Calculated properties

We ran PBE0-D3(BJ)/SMD//B3LYP-D4 on the aqueous cleavage of the Si-N bond of Si(NHSiH3)(NH2)2-NHSiH3 (a cluster model of silicon nitride) by HF with H3O⁺ (3 further explicit waters, etchant at 1 mol/L, its parts already together, associative path) (remark: this method missed its lab check) and found that its complexation free energy at 25 °C (reactant complex minus separated reactants) is -36.2 kJ/mol, its G(TS1) − G(separated reactants) for Si–F formation at 25 °C is -13.1 kJ/mol, its Gibbs free energy of the first intermediate (adduct) relative to the separated reactants at 25 °C is -101.6 kJ/mol, its Gibbs energy at 25 °C of the second transition state, where the silicon–oxygen bond forms, referenced to infinitely separated reactants is -50.9 kJ/mol, its Gibbs free energy of the second intermediate (adduct) relative to the separated reactants at 25 °C is -79.2 kJ/mol and its relative free energy ΔG of the adduct INT3 at 25 °C with the separated reactants as reference is -58.2 kJ/mol.

We ran ωB97M-V//ωB97X-D3(BJ) on the gas-phase dissociation Mn(EtCp) → Mn + EtCp (remark: not checked against measurements; unsure, as CCSD(T) disagrees) and found that its bond dissociation energy (BDE) at 0 K is 2.09 eV.

We ran LAK on r2SCAN geometries on an O atom (bonded to 4 In; to 3 In without the defect; 2.89 Å from the defect) at interstitial H (charge -1; as H on metal; nearest metals In at 1.7 Å, In at 2.0 Å, In at 3.0 Å, In at 3.1 Å and In at 3.1 Å) in amorphous In2O3 (remark: such values missed their lab check; a learned potential made the glass; usually not the lowest form at this charge; includes a lasting rearrangement of the glass; the sign means little, as η is near 1) and found that its ¹⁷O C_Q is -1.90 MHz.

When a Zn atom (bonded to 4 O; 3.92 Å from the defect) at an O vacancy holding one H (charge +1; as H on metal; the missing O was bonded to 3 In and 1 Zn; nearest metals In at 1.9 Å, In at 2.5 Å, Zn at 2.6 Å, In at 2.7 Å and In at 3.3 Å) in amorphous In-Ga-Zn oxide (In:Ga:Zn = 2:1:1) is calculated with LAK on r2SCAN geometries (remark: such values missed their lab check; a learned potential made the glass; includes a lasting rearrangement of the glass), the QCC C_Q for Zn-67 is 25.3 MHz.

We ran r2SCAN+rVV10 on sphalerite-type AlN with Be and Hf occupying 4.17% and 4.17% of the cation sublattice, respectively (zero stress, one Al$_{44}$Be$_2$Hf$_2$N$_{48}$ special quasirandom structure (SQS)) and found that its cell volume per cation is 20.96 Å^3.

When H2 adsorbed on a full inhibitor layer of diethyl sulfide (bound by Et2S → C2H5S* + C2H5*; 2.6 per nm²) on clean (110) surface of molybdenum (1.54 nm² surface unit cell) is calculated with RPBE//r2SCAN+rVV10 (remark: r2SCAN+rVV10 missed its lab check on layers' densities and losses; the reference surface relaxed to a lower form), the energy of molecular adsorption, with negative values meaning bound is -0.04 eV.

When the gas-phase reaction SiHCl$_3$ + H$_2$O$_2$ → SiHCl$_2$OOH + HCl is calculated with transition-state theory with Eckart tunneling on ωB97M-V//ωB97X-D3(BJ) (remark: this method missed its lab check on rates), the decadic logarithm of the fraction of reactive collisions in the infinite-pressure limit at 100 °C is -16.6, the decadic logarithm of the fraction of reactive collisions in the infinite-pressure limit at 200 °C is -14.1, the decadic logarithm of the fraction of reactive collisions in the infinite-pressure limit at 300 °C is -12.5 and the decadic logarithm of the fraction of reactive collisions in the infinite-pressure limit at 400 °C is -11.3.

When the reaction Al(CH3CH(CH2)CH3)3* + Ti(N(CH3)2)2Cl2* → Al(CH3CH(CH2)CH3)3Cl* + Ti(N(CH3)2)2Cl* on Al-terminated γ-TiAl(110) is calculated with RPBE//rev-vdW-DF2, the barrier height from the separately adsorbed reactants is 0.37 eV.